W(110)-(2×1) with 0.5 ML of O in threefold hollow sites, Cl atom (in Cl3Ti; bonded to Ti) of the adsorbed product of the step TiCl4 → TiCl3* + Cl*, coverage 0.88 per nm² / PBEsol ΔSCF on r²SCAN+rVV10 geometries (remark: not checked against measurements; the product may have lower forms) / BE(Cl 2p3/2) + Φ(adsorbate-free surface) − BE(Cl 2p3/2, Cl bonded to Ti in TiCl4 gas) -2.58 eV
bare Pt(111), Cl atom (in Cl2Si; bonded to Si; one of 2 alike) of reacted SiH2Cl2 (split into Cl2Si (on Pt) and 2 × H (on Pt)), coverage 0.94 per nm² / r²SCAN ΔSCF on r²SCAN+rVV10 geometries (remark: not checked against measurements; other products may be lower) / BE(Cl 2p3/2) + Φ(adsorbate-free surface) − BE(Cl 2p3/2, Cl bonded to Si in SiH2Cl2 gas) -1.94 eV / Cl 2p3/2 BE shift, initial-state part (adsorbate-free surface WF added, reference: Cl bonded to Si in gas-phase SiH2Cl2) 0.61 eV / Cl 2p3/2 BE shift due to final-state effects, referenced to Cl bound to Si in SiH2Cl2 vapor (WF of the adsorbate-free surface added to the BE) -2.55 eV
O-precovered Ru(0001) (0.25 ML, hcp sites, 2×2), Cl atom (in Cl3Si; bonded to Si; Cl-Si 2.05 Å) of the adsorbed product of the step Si2Cl6 → SiCl3* + SiCl3* (SiCl3 = trichlorosilyl), coverage 0.99 per nm² / RPBE ΔSCF on r²SCAN+rVV10 geometries (remark: not checked against measurements; the product may have lower forms) / BE(Cl 2p3/2) + Φ(adsorbate-free surface) − BE(Cl 2p3/2, Cl bonded to Si in Si2Cl6 gas) -1.95 eV
bare (110)-oriented surface of rutile-structured TiO2, Cl atom (in Cl3Si; bonded to Si, and to Ti of the surface; Cl-Si 2.11 Å, Cl-surface Ti 2.67 Å) of the adsorbed product of the step Si2Cl6 → SiCl3* + SiCl3* (SiCl3 = trichlorosilyl), coverage 0.87 per nm² / HSE06 ΔSCF on r²SCAN+rVV10 geometries (remark: not checked against measurements; the product may have lower forms) / chemical shift ΔEb of the chlorine 2p3/2 binding energy relative to chlorine bonded to silicon in Si2Cl6 vapour -0.77 eV
F-terminated amorphous HfO2 (6.7 F nm⁻²), Cl atom (bonded to Zr) of intact adsorbed ZrCl4, coverage 0.84 per nm² / r²SCAN ΔSCF on r²SCAN+rVV10 geometries (remark: not checked against measurements; one small patch, and a learned potential made the glass; the surface is metastable, as it has a lower form; a bond of the surface opens) / chemical shift ΔEb of the chlorine 2p3/2 binding energy relative to chlorine bonded to zirconium in ZrCl4 vapour -1.26 eV / initial-state term of ΔEB(Cl 2p3/2) relative to Cl attached to Zr in ZrCl4 gas -0.28 eV / final-state component ΔE_final of the Cl 2p3/2 shift from Cl bonded to Zr in ZrCl4 gas -0.98 eV
bare Cu(111), Cl atom (in Cl3Mo; bonded to Mo, and to Cu of the surface; one of 2 alike) of the adsorbed product of the step MoCl4* → MoCl3* + Cl* (earlier: MoCl5 dissociates at its bond to Cl), coverage 1.14 per nm² / RPBE ΔSCF on r²SCAN+rVV10 geometries (remark: not checked against measurements; the product may have lower forms) / BE(Cl 2p3/2) + Φ(adsorbate-free surface) − BE(Cl 2p3/2, Cl bonded to H in HCl gas) -4.29 eV
Co(0001) (clean surface), Cl atom (in Cl4W; bonded to W) of the adsorbed product of the step WCl5 → WCl4* + Cl*, coverage 1.19 per nm² / r²SCAN ΔSCF on r²SCAN+rVV10 geometries (remark: not checked against measurements; the program warned about the relaxation's electronic state; the product may have lower forms) / BE(Cl 2p3/2) + Φ(adsorbate-free surface) − BE(Cl 2p3/2, Cl bonded to H in HCl gas) -4.24 eV / Cl 2p3/2 BE shift, initial-state part (adsorbate-free surface WF added, reference: Cl bonded to H in gas-phase HCl) -0.23 eV / Cl 2p3/2 BE shift due to final-state effects, referenced to Cl bound to H in HCl vapor (WF of the adsorbate-free surface added to the BE) -4.01 eV
clean (001)-oriented C54 TiSi2 surface, Cl atom (bonded to Mo) of intact adsorbed MoCl5, coverage 0.64 per nm² / r²SCAN ΔSCF on r²SCAN+rVV10 geometries (remark: not checked against measurements; the thin slab distorts; the surface is metastable, as it has a lower form; at best metastable, as a reacted form is lower; a charge-transfer final state, so the main line may lie higher) / BE(Cl 2p3/2) + Φ(adsorbate-free surface) − BE(Cl 2p3/2, Cl bonded to H in HCl gas) -6.57 eV / Cl 2p3/2 BE shift due to final-state effects, referenced to Cl bound to H in HCl vapor (WF of the adsorbate-free surface added to the BE) -3.65 eV
clean TiN(100), Cl atom (bonded to Ge, and to Ti of the surface; one of 4 alike) of intact adsorbed GeCl4, coverage 0.86 per nm² / PBEsol ΔSCF on r²SCAN+rVV10 geometries (remark: not checked against measurements; partly dissociated, with a bond stretched by over 18%) / BE(Cl 2p3/2) + Φ(adsorbate-free surface) − BE(Cl 2p3/2, Cl bonded to Ge in GeCl4 gas) -4.79 eV
amorphous SiO2 with 4.1 OH groups/nm², Cl atom (in Cl3Nb; bonded to Nb; accepting an H bond from O; Cl-Nb 2.34 Å; one of 2 alike) of the adsorbed product of the step O-H* + O-NbCl4* → (O)2NbCl3* + HCl (earlier: NbCl5 binds at O-H and loses Cl as HCl), coverage 0.69 per nm² / HSE06 ΔSCF on r²SCAN+rVV10 geometries (remark: not checked against measurements; one small patch, and a learned potential made the glass; the surface is metastable, as it has a lower form; the product may have lower forms) / Cl 2p3/2 BE shift from the 5-atom average of Cl bonded to Nb in gas-phase NbCl5 -0.50 eV
Pd(111) (clean surface), Cl atom (in Cl4Mo; bonded to Mo, and to Pd of the surface; one of 4 alike) of the adsorbed product of the step MoCl5 → MoCl4* + Cl*, coverage 0.95 per nm² / r²SCAN ΔSCF on r²SCAN+rVV10 geometries (remark: not checked against measurements; may be in another magnetic state; the product may have lower forms; may include a change of magnetic state) / BE(Cl 2p3/2) + Φ(adsorbate-free surface) − BE(Cl 2p3/2, Cl bonded to H in HCl gas) -4.41 eV / Cl 2p3/2 BE shift due to final-state effects, referenced to Cl bound to H in HCl vapor (WF of the adsorbate-free surface added to the BE) -4.77 eV
NiSi(010) (clean surface, Pnma indexing, b = shortest axis), Cl atom (bonded to P) of intact adsorbed PCl3, coverage 0.89 per nm² / RPBE ΔSCF on r²SCAN+rVV10 geometries (remark: not checked against measurements; the thin slab distorts; the surface is metastable, as it has a lower form; at best metastable, as a reacted form is lower) / BE(Cl 2p3/2) + Φ(adsorbate-free surface) − BE(Cl 2p3/2, Cl bonded to P in PCl3 gas) -3.10 eV
monoclinic ZrO2(-111) hydroxylated to 4.5 bridged OH groups/nm², Cl atom (in Cl3Ti; bonded to Ti) of the adsorbed product of the step O-H* + TiCl4 → O-TiCl3* + HCl, coverage 0.75 per nm² / r²SCAN ΔSCF on r²SCAN+rVV10 geometries (remark: not checked against measurements; the product may have lower forms) / chemical shift ΔEb of the chlorine 2p3/2 binding energy relative to chlorine bonded to titanium in TiCl4 vapour -3.30 eV / initial-state term of ΔEB(Cl 2p3/2) relative to Cl attached to Ti in TiCl4 gas -2.24 eV / final-state component ΔE_final of the Cl 2p3/2 shift from Cl bonded to Ti in TiCl4 gas -1.06 eV
bare non-crystalline Al2O3, Cl atom (bonded to Al of the surface) of reacted BCl3 (split into BCl2 (on Al and O) and Cl (on Al)), coverage 0.90 per nm² / r²SCAN ΔSCF on r²SCAN+rVV10 geometries (remark: not checked against measurements; one small patch, and a learned potential made the glass; other products may be lower) / chemical shift ΔEb of the chlorine 2p3/2 binding energy relative to chlorine bonded to boron in BCl3 vapour -2.58 eV / initial-state term of ΔEB(Cl 2p3/2) relative to Cl attached to B in BCl3 gas -1.38 eV / final-state component ΔE_final of the Cl 2p3/2 shift from Cl bonded to B in BCl3 gas -1.20 eV
OH/NH-terminated β-Si3N4(0001) with 6.0 OH nm⁻² and 6.0 NH nm⁻², Cl atom (bonded to Ta; accepting 2 H bonds from O; one of 5 alike) of intact adsorbed TaCl5, coverage 0.67 per nm² / HSE06 ΔSCF on r²SCAN+rVV10 geometries (remark: not checked against measurements; the surface is metastable, as it has a lower form; a bond of the surface opens) / Cl 2p3/2 BE shift from the 5-atom average of Cl bonded to Ta in gas-phase TaCl5 -1.83 eV
wurtzite ZnO(10-10) face after fluorination to 11.9 F atoms per nm², Cl atom (bonded to 2 Zn of the surface) of reacted TaCl5 (split into Cl4Ta (on F, O and Zn) and Cl (on Zn)), coverage 0.75 per nm² / HSE06 ΔSCF on r²SCAN+rVV10 geometries (remark: not checked against measurements; the surface is metastable, as it has a lower form; other products may be lower) / Cl 2p3/2 BE shift from the 5-atom average of Cl bonded to Ta in gas-phase TaCl5 -0.41 eV
clean, distorted cubic TaN(100) surface, Cl atom (in Cl2In; bonded to In, and to Ta of the surface; one of 2 alike) of reacted InCl3 (split into Cl2In (on Ta) and Cl (on Ta)), coverage 0.65 per nm² / r²SCAN ΔSCF on r²SCAN+rVV10 geometries (remark: not checked against measurements; the thin slab distorts; the surface is metastable, as it has a lower form; the slab is probably too thin, so it may be 0.4 eV off; other products may be lower) / BE(Cl 2p3/2) + Φ(adsorbate-free surface) − BE(Cl 2p3/2, Cl bonded to In in InCl3 gas) -3.92 eV / Cl 2p3/2 BE shift, initial-state part (adsorbate-free surface WF added, reference: Cl bonded to In in gas-phase InCl3) -1.52 eV / Cl 2p3/2 BE shift due to final-state effects, referenced to Cl bound to In in InCl3 vapor (WF of the adsorbate-free surface added to the BE) -2.40 eV
Rh(111) (clean surface), Cl atom (bonded to 3 Rh of the surface; one of 2 alike) of reacted WOCl4 (split into Cl2OW (on Rh) and 2 × Cl (on Rh)), coverage 1.01 per nm² / PBEsol ΔSCF on r²SCAN+rVV10 geometries (remark: not checked against measurements; other products may be lower) / BE(Cl 2p3/2) + Φ(adsorbate-free surface) − BE(Cl 2p3/2, Cl bonded to W in WOCl4 gas) -2.02 eV
clean AlN(10-10), Cl atom (bonded to Cl, and to Al of the surface) of intact adsorbed Cl2, coverage 1.08 per nm² / PBEsol ΔSCF on r²SCAN+rVV10 geometries (remark: not checked against measurements; at best metastable, as a reacted form is lower; less sure, as electrons probably drifted into a level that the hole pulls down) / Cl 2p3/2 core-level shift (CLS) from Cl bonded to Cl in the free Cl2 molecule -2.98 eV
Ge(100)-(2×1), with one SH and one H on each dimer, and every SH on the same side of the row, Cl atom (in ClMoO2; bonded to Mo) of the adsorbed product of the step S-H* + MoO2Cl2 → S-MoO2Cl* + HCl, coverage 0.78 per nm² / PBEsol ΔSCF on r²SCAN+rVV10 geometries (remark: not checked against measurements; the product may have lower forms; less sure, as electrons probably drifted into a level that the hole pulls down) / chemical shift ΔEb of the chlorine 2p3/2 binding energy relative to chlorine bonded to molybdenum in MoO2Cl2 vapour -2.42 eV
amorphous InGaZnO4 with 6.9 OH groups/nm², Cl atom (in Cl2Zr; bonded to Zr, and to Ga of the surface) of the adsorbed product of the step O-H* + O-ZrCl3* → (O)2ZrCl2* + HCl (earlier: ZrCl4 binds at O-H and loses Cl as HCl), coverage 0.86 per nm² / PBEsol ΔSCF on r²SCAN+rVV10 geometries (remark: not checked against measurements; one small patch, and a learned potential made the glass; the surface is metastable, as it has a lower form; the product may have lower forms) / chemical shift ΔEb of the chlorine 2p3/2 binding energy relative to chlorine bonded to zirconium in ZrCl4 vapour -2.67 eV
Mo(110) (clean surface), Cl atom (bonded to Si, and to Mo of the surface; one of 2 alike) of intact adsorbed SiCl2, coverage 0.89 per nm² / r²SCAN ΔSCF on r²SCAN+rVV10 geometries (remark: not checked against measurements; at best metastable, as a reacted form is lower) / BE(Cl 2p3/2) + Φ(adsorbate-free surface) − BE(Cl 2p3/2, Cl bonded to Si in SiCl2 gas) -2.58 eV / Cl 2p3/2 BE shift, initial-state part (adsorbate-free surface WF added, reference: Cl bonded to Si in gas-phase SiCl2) 0.41 eV / Cl 2p3/2 BE shift due to final-state effects, referenced to Cl bound to Si in SiCl2 vapor (WF of the adsorbate-free surface added to the BE) -2.99 eV
O-covered Ir(111) (0.25 ML, fcc sites, 2×2), Cl atom (in Cl3MoO; bonded to Mo, and to Ir of the surface) of reacted MoOCl4 (split into Cl3MoO (on Ir and O) and Cl (on Ir)), coverage 0.98 per nm² / r²SCAN ΔSCF on r²SCAN+rVV10 geometries (remark: not checked against measurements; other products may be lower) / BE(Cl 2p3/2) + Φ(adsorbate-free surface) − BE(Cl 2p3/2, Cl bonded to Mo in MoOCl4 gas) -2.02 eV / Cl 2p3/2 BE shift, initial-state part (adsorbate-free surface WF added, reference: Cl bonded to Mo in gas-phase MoOCl4) 0.30 eV / Cl 2p3/2 BE shift due to final-state effects, referenced to Cl bound to Mo in MoOCl4 vapor (WF of the adsorbate-free surface added to the BE) -2.32 eV
bare Cu2O(111), Cl atom (bonded to Cu of the surface) of reacted SiHCl3 (split into Cl2HSi (on Cu and O) and Cl (on Cu)), coverage 0.81 per nm² / r²SCAN ΔSCF on r²SCAN+rVV10 geometries (remark: not checked against measurements; another termination may be more stable; the surface is metastable, as it has a lower form; includes a rearrangement of the slab; other products may be lower) / chemical shift ΔEb of the chlorine 2p3/2 binding energy relative to chlorine bonded to silicon in SiHCl3 vapour -3.47 eV / initial-state term of ΔEB(Cl 2p3/2) relative to Cl attached to Si in SiHCl3 gas -1.09 eV / final-state component ΔE_final of the Cl 2p3/2 shift from Cl bonded to Si in SiHCl3 gas -2.38 eV
bare Si(100) slab with p(2×2) dimer buckling, Cl atom (in Cl2Nb; bonded to Nb; one of 2 alike) of reacted NbCl5 (split into Cl2Nb (on Si) and 3 × Cl (on Si)), coverage 0.85 per nm² / HSE06 ΔSCF on r²SCAN+rVV10 geometries (remark: not checked against measurements; other products may be lower; less sure, as electrons probably drifted into a level that the hole pulls down) / Cl 2p3/2 BE shift from the 5-atom average of Cl bonded to Nb in gas-phase NbCl5 -2.06 eV
amorphous Ta2O5 with 4.7 OH per nm², Cl atom (in Cl3Ti; bonded to Ti; accepting an H bond from O; one of 3 alike) of the adsorbed product of the step O-H* + TiCl4 → O-TiCl3* + HCl, coverage 0.79 per nm² / PBEsol ΔSCF on r²SCAN+rVV10 geometries (remark: not checked against measurements; one small patch, and a learned potential made the glass; the surface is metastable, as it has a lower form; the product may have lower forms) / chemical shift ΔEb of the chlorine 2p3/2 binding energy relative to chlorine bonded to titanium in TiCl4 vapour -2.86 eV
Ta(110) (clean surface), Cl atom (bonded to 3 Ta of the surface) of reacted ClF3 (split into Cl (on Ta) and 3 × F (on Ta)), coverage 0.81 per nm² / r²SCAN ΔSCF on r²SCAN+rVV10 geometries (remark: not checked against measurements; other products may be lower) / XPS chemical shift of Cl 2p3/2 vs. Cl bonded to 3 F in ClF3(g) (adsorbate-free surface work function added) -8.23 eV / chlorine 2p3/2 chemical shift (initial-state part, relative to chlorine bonded to 3 F in ClF3 vapour, after adding the work function of the surface without adsorbates) -4.45 eV / final-state (FS) term of the Cl 2p3/2 CLS (ref. Cl bound to 3 F in ClF3 gas, adsorbate-free surface WF added) -3.78 eV
bare Al(111), Cl atom (bonded to Al of the surface; one of 2 alike) of the adsorbed product of the step SiH2Cl* → SiH2* + Cl* (earlier: SiH2Cl2 dissociates at its bond to Cl), coverage 0.91 per nm² / PBEsol ΔSCF on r²SCAN+rVV10 geometries (remark: not checked against measurements; the product may have lower forms) / BE(Cl 2p3/2) + Φ(adsorbate-free surface) − BE(Cl 2p3/2, Cl bonded to Si in SiH2Cl2 gas) -4.19 eV
(111)-oriented CoSi2 with a bare surface ending in the atomic planes Si, Co, Si, Cl atom (bonded to Ta; Cl-Ta 2.36 Å) of intact adsorbed TaCl5, coverage 0.91 per nm² / PBEsol ΔSCF on r²SCAN+rVV10 geometries (remark: not checked against measurements; at best metastable, as a reacted form is lower; a charge-transfer final state, so the main line may lie higher) / ΔEB(Cl 2p3/2) + Φ(adsorbate-free surface), relative to the average over 5 Cl bonded to Ta in gaseous TaCl5 -2.92 eV
clean MgO(100), Cl atom (in Cl3Ti; bonded to Ti, and to Mg of the surface) of the adsorbed product of the step TiCl4 → TiCl3* + Cl*, coverage 0.71 per nm² / HSE06 ΔSCF on r²SCAN+rVV10 geometries (remark: not checked against measurements; the product may have lower forms) / chemical shift ΔEb of the chlorine 2p3/2 binding energy relative to chlorine bonded to titanium in TiCl4 vapour -3.56 eV